First-principles data

[DFT-r2SCAN] Ag1 Cu1 Mg1 Sn1 Te4 (P222, No. 16), 1/1 superlattice: mean interatomic distance between silver and its 4 nearest neighbouring atoms = 2.766 Å